PBEsol ΔSCF on r2SCAN+rVV10 geometries run on OH-terminated m-HfO2(-111) (terminal OH: 2.3 nm⁻², bridging OH: 2.3 nm⁻²), C atom (bonded to 2 H, N and C; one of 4 alike) of intact adsorbed Hf(NEtMe)4, coverage 0.76 per nm² (remark: its lab check passed, but had no case like this) finished: carbon 1s ionisation energy referred to the adsorbate-free surface's vacuum level after calibration against a single measured line = 290.26 eV
scalar-relativistic CCSD(T) run on an isolated pair of neutral Ti and Ir atoms, lowest electronic state found, head-on collision, by centre-of-mass energy (remark: not checked against measurements; lacks spin-orbit coupling, which matters here) finished: r_min at 1 eV = 1.553 Å, r_min at 3 eV = 1.512 Å, r_min at 10 eV = 1.413 Å, r_min at 30 eV = 1.265 Å, r_min at 100 eV = 1.053 Å
r2SCAN meta-GGA run on low-density amorphous structure of InGaZnO4 at 5.53 grams per cubic centimetre, Ga atom (neighbours O at 1.83, 1.87 and 1.88 Å; H at 1.62 Å; nearest metal Ga at 2.97 Å; 1.62 Å from the defect) at an O vacancy holding one H (charge -1; as H on metal; the missing O was bonded to 1 In, 1 Ga and 2 Zn; nearest metals Ga at 1.9 Å, Zn at 2.0 Å, In at 2.2 Å, Zn at 2.7 Å and Ga at 3.5 Å) (remark: not checked against measurements; a learned potential made the glass; it may ionize in a larger cell; metals trap two of the electrons, and in HSE06 such forms are almost never as stable as charge +1; without the cell's charged background, about 0.2 eV higher per unit of positive charge; with the core hole its sign may differ) finished: initial-state ΔBE(Ga 1s) vs. the Ga mean in the defect-free film = 0.47 eV, defect-induced initial-state shift in the Ga 1s binding energy of the same atom = 0.45 eV
PBE0-D3(BJ)//ωB97X-D3(BJ) run on the gas-phase reaction MoO2Br2 + C6H5OH → MoO2(OC6H5)Br + HBr, second reactant: a molecular model of a phenolic hydroxyl; surface modeled: an oxidised carbon mask, or a resist (remark: not checked against measurements) finished: reaction enthalpy ΔH_r (298 K) = 19.7 kJ/mol
DD-r2SCAN run on wurtzite AlN [P63mc], Ru on Al's site, net spin 1 μB at charge 0 and 2 μB at charge -1 (remark: the spin is unsure) finished: (0/-) acceptor level above the valence band = 3.92 eV, (0/-) acceptor level below the conduction band = 2.73 eV
PBEsol + non-self-consistent spin-orbit coupling on rescaled r2SCAN geometries run on PtSi (platinum silicide) [Pnma, No. 62], freestanding [001]-oriented nanowire, 0.62 nm in diameter,, 12 atoms per repeat, as Pt6Si6 (remark: partly reconstructed from the ideal cut) finished: smeared DOS at E_F (Fermi level inside the gap) = 0.125 states/(eV atom)
optB88-vdW//rev-vdW-DF2 run on the reaction C2* → 2 C* on Pt(111) (remark: the same calculation in rev-vdW-DF2 missed its lab check; no saddle, as the path falls straight to the products) finished: top of the proposed energy profile, referenced to the adsorbed reactant = 0.19 eV
transition-state theory with Eckart tunneling on ωB97M-V//ωB97X-D3(BJ) run on gas-phase reaction Si(CH3)2(N(CH3)2)2 + Si(OH)(OSiH3)3 → Si(CH3)2(N(CH3)2)(OSi(OSiH3)3) + HN(CH3)2, second reactant: a molecular model of a lone silanol; surface modeled: silica (remark: not checked against measurements; part of the path wasn't followed, so the barrier may be higher) finished: log10 of the ratio of reaction rate to collision rate at 100 °C in the high-pressure limit = -11.9, log10 of the ratio of reaction rate to collision rate at 200 °C in the high-pressure limit = -11.3, log10 of the ratio of reaction rate to collision rate at 300 °C in the high-pressure limit = -10.9, log10 of the ratio of reaction rate to collision rate at 400 °C in the high-pressure limit = -10.6
ωB97M(2)//PBE0-D3(BJ) run on the gas-phase reaction Fe(chd)(CO)3 → Fe(chd)(CO)2 + CO, chd: 1,3-cyclohexadiene (remark: this method missed its lab check; a ground state's spin is unsure) finished: BDE_298 = 234.5 kJ/mol
PBEsol on rescaled r2SCAN geometries (VASP) run on SiC (silicon carbide) [P63mc, No. 186], substitutional Bi on the Si site at the (3,1) single Shockley stacking fault on the (0001) plane, 4H polytype, Zhdanov numbers counted towards the Si face, charge +1, relative to its hexagonal site in the bulk on the polar fault's lower-energy side (remark: not checked against measurements; uncertain by about 0.005 eV from the potential step across the fault) finished: site energy at 0.9 Å from the fault center toward the anion face (cubic stacking) = 0.072 eV, E_seg (hexagonal stacking, 1.6 Å from the fault midplane toward the cation face) = 0.073 eV, E_seg (hexagonal stacking, 4.1 Å from the fault midplane toward the cation face) = 0.074 eV
HSE06 hybrid DFT run on alpha-quartz SiO2 [P3221], B on Si's site next to interstitial Cu, charge -1, spin 1/2, about C2 symmetry, nucleus: Cu with 2 O at 2.07 Å and 1 Si at 2.34 Å, part of the defect and with the most spin (remark: transition-metal guests' couplings missed their lab check; this charge is never the stable one; much of the isotropic part may be the PAW potential's error; the orbital term is left out, and may be large) finished: ⁶³Cu A-tensor eigenvalue with the smallest absolute value = 3173 MHz, principal value of A(⁶³Cu) with the second-largest magnitude = 3185 MHz, principal copper-63 hyperfine component of greatest magnitude = 3285 MHz, core-polarization contribution to the isotropic hyperfine coupling constant of ⁶³Cu = 24.4 MHz
LDA on r2SCAN+rVV10 geometries run on tetragonal (P4mm) BaTiO3(001) sandwiched between short-circuited Ir(001) electrodes, 16 cation planes thick, ending in TiO2 below and BaO above, fcc Ir strained to fit the film, abrupt single-domain model, at the bottom electrode (remark: the same calculation in r2SCAN+rVV10 missed its lab check; a band edge may be pinned at the Fermi level; carriers spilled into the film in r2SCAN+rVV10, so barriers and fields reflect a pinned band edge, not the interface; includes any change in the interface's bonding) finished: change in electron barrier height on polarisation reversal (pointing away from the electrode minus towards it) = 0.52 eV
r2SCAN+rVV10 run on F_N in free-standing monolayer h-BN (remark: the conduction band edge is a weakly bound state; such values missed their lab check) finished: (2+/+) double donor level below the conduction band = 5.81 eV, (+/0) donor level below the conduction band = 5.57 eV, (0/-) acceptor level below the conduction band = 0.37 eV
B3LYP-D4/C-PCM run on cleavage of the Si–O bond by aqueous F⁻ in the Si(OH)2F-OSi(OH)3 cluster model of SiO2, 3 further explicit waters, etchant at 1 mol/L, associative path (remark: this method missed its lab check) finished: ΔG(lower → upper point) at T = 25 °C using the barrier-determining pair from ωB97M-V = 57.5 kJ/mol
harmonic transition-state theory on rev-vdW-DF2 run on surface reaction Al(C2H5)I_ads → AlI_ads + C2H5_ads at the Al/Sc-terminated (111) surface of Al3Sc (remark: this method missed its lab check on barriers) finished: log10 of the forward rate constant in s⁻¹ at 200 °C = 0.1, log10 of the forward rate constant in s⁻¹ at 300 °C = 2.1, log10 of the forward rate constant in s⁻¹ at 400 °C = 3.6, common logarithm of the rate constant of the back reaction in s⁻¹ per site, at 300 °C and unit coverages = 5.9
r2SCAN+rVV10//rev-vdW-DF2 run on CH2C* → CH2* + C* on Al/Ni-terminated NiAl(110) (remark: not checked against measurements) finished: reaction energy with each species adsorbed separately = 0.72 eV
ωB97X-D3(BJ) run on gaseous Sn(CH2tBu)Cl3, name: trichloro(neopentyl)tin finished: ZPVE = 4.208 eV
transition-state theory on PBE0-D3(BJ) run on gas-phase reaction ZnH2 + H2S → ZnH(SH) + H2 (remark: not checked against measurements; the barrier from the reactants' complex may be much higher) finished: decadic logarithm of the rate per molecule (s⁻¹) at T = 200 °C with 100 Pa of the co-reactant = -0.9, decadic logarithm of the rate per molecule (s⁻¹) at T = 300 °C with 100 Pa of the co-reactant = 0.0, decadic logarithm of the rate per molecule (s⁻¹) at T = 400 °C with 100 Pa of the co-reactant = 0.7
r2SCAN+rVV10 run on MoF6 adsorbed on a free monolayer of WSe2, coverage 0.66 per nm², intact (remark: not checked against measurements; the gap nearly closes, so it's sensitive to the cell and method) finished: adsorption energy E_ads (negative = exothermic) = -0.41 eV
B3LYP-D4/C-PCM run on intermediate in the aqueous cleavage of the Si-C bond of Si(OH)3-CH2Cl (a cluster model of a low-k film, as made or after a plasma) by HF, 3 further explicit waters, etchant at 1 mol/L, associative path; at this point: adduct finished: Si–C_LG distance (LG: leaving group) = 1.906 Å, internuclear separation R(Si–F) of the new bond = 1.757 Å, angle subtended at the central atom by the added group and the leaving group = 86 °
ωB97M-V without VV10//ωB97X-D3(BJ) run on gaseous Ir(CO)3, name: tricarbonyliridium finished: μ = 0.40 D
rev-vdW-DF2 run on Co(PF3)3/CoAl(110) with mixed Al/Co termination (remark: this method missed its lab check; some starts fell apart, so it may be short-lived) finished: formation energy relative to Co(s), HF(g), PH3(g) and H2(g) = -7.34 eV
transition-state theory on r2SCAN+rVV10 run on clean Ru(0001), reaction HfCl4 → HfCl3* + Cl* at a full inhibitor layer of hexafluoroacetylacetone (enol) (bound by Hhfac → C5HO2F6* + ½ H2; 2.5 per nm²), 1.57 nm² cell, gas at 10 Pa (remark: not checked against measurements; from a constrained structure, not a true saddle; the inhibitors move aside, over an unknown barrier; the product can fall back, so it assumes a further step that takes 1 s; the top may be a constrained point on the way into the layer; with estimated vibrations) finished: log10 of the site-normalized net reaction rate in s⁻¹ at 150 °C, with competing channels neglected = -5.1, log10 of the site-normalized net reaction rate in s⁻¹ at 250 °C, with competing channels neglected = -6.6, log10 of the site-normalized net reaction rate in s⁻¹ at 350 °C, with competing channels neglected = -7.6
rev-vdW-DF2 run on *PF3 → *PF2 + *F over Mo(110) finished: d(F–P) at the transition state for the bond being cleaved = 2.09 Å, abs(ν_imag) at the TS, rigid slab = 170 cm-1, net Bader charge of the adsorbate at the transition state = -0.91 e, zero-point energy correction to the forward activation energy = -0.03 eV
HSE06-D3//r2SCAN+rVV10 run on SiH4 adsorbed on amorphous Si2N2O with 1.7 NH2, 3.4 OH and 3.4 NH per nm², coverage 0.85 per nm², intact (remark: not checked against measurements; one small patch, and a learned potential made the glass; the surface is metastable, as it has a lower form) finished: adsorption energy E_ads (negative = exothermic) = -0.35 eV
ωB97M-V//ωB97X-D3(BJ) run on gaseous V(NEtMe)4⁻, triplet, anion of: tetrakis(ethylmethylamido)vanadium (remark: the singlet is spin-contaminated, so the true gap is probably about twice this) finished: singlet–triplet splitting ΔE_ST (singlet minus triplet, no ZPE) = 0.36 eV
HSE06 on r2SCAN+rVV10 geometries run on wurtzite AlN doped with 16.7% B on the cation sites, (0001) film at -2% biaxial strain, one quasi-random Al40B8N48 cell, uniform polarization reversal through the layered hexagonal structure finished: calculated electronic band gap (at the transition state) = 4.50 eV
scalar-relativistic Hartree-Fock run on free pair of neutral titanium and tellurium atoms, lowest electronic state found, spin-unrestricted (remark: unlike r2SCAN's) finished: N↑ − N↓ at 1.5 Å separation = 4
RPBE ΔSCF on r2SCAN+rVV10 geometries run on clean W(110), surface W atom (bonded to 10 W, and to C and O of the adsorbate; 0.1 Å above the adsorbate-free surface's top heavy atom) beside intact adsorbed acetone, coverage 0.88 per nm² (remark: its lab check passed, but had no case like this) finished: BE(W 4f7/2) relative to the Fermi edge with single-line experimental calibration = 31.31 eV, ΔE_B(W 4f7/2) relative to the substrate line = -0.08 eV
RPBE on r2SCAN+rVV10 geometries run on one Cu atom on a perfect, vacancy-free 1T-ZrS2 ML sheet (freestanding) (remark: not checked against measurements; may not be converged) finished: through-plane migration barrier across the sheet from the landing site = 2.38 eV
detailed balance with unit sticking on rev-vdW-DF2 run on chd adsorbed on Si-terminated Mo3Si(110), chd: 1,3-cyclohexadiene (remark: this method missed its lab check on binding energies) finished: log10 of the rate constant for desorption in s⁻¹ at 200 °C = 3.6, log10 of the rate constant for desorption in s⁻¹ at 300 °C = 6.2, log10 of the rate constant for desorption in s⁻¹ at 400 °C = 8.0
r2SCAN meta-GGA run on diamond cubic silicon [Fd-3m, No. 227], complex formed by a substitutional Sb dopant and a substitutional Sn dopant, charge +1 (remark: such values missed their lab check; one k-point can split like atoms by about 0.3 eV; the frozen core may make Si's shifts 10 to 20% too large) finished: mean Si 2p BE shift vs. defect-free bulk in the initial-state approximation (3 atoms 3.2 Å from the defect centre, lower-valued of 2 groups at this distance) = 0.23 eV, initial-state Si 2p core-level binding energy shift relative to the pristine crystal, averaged over 3 atoms at 3.2 Å from the defect center (higher value of 2 inequivalent site types at that distance) = 0.62 eV, initial-state contribution to the Si 2p XPS binding-energy shift from the pristine crystal, averaged over 5 atoms 4.1 Å from the defect centre = 0.33 eV, initial-state contribution to the Si 2p XPS binding-energy shift from the pristine crystal, averaged over 3 atoms 4.9 Å from the defect centre = 0.22 eV, initial-state contribution to the Si 2p XPS binding-energy shift from the pristine crystal, averaged over 3 atoms 5.0 Å from the defect centre = 0.29 eV